Computed values

formula & space group & case & theory & remark & WF [eV] \\
\hline
(001)-oriented In2Te surface & C2/m & thickness t = 12.6 Å & r2SCAN meta-GGA & doubtful & 4.3 \\
Ti2MoS6 & - & sheet & WC & - & 6.1 \\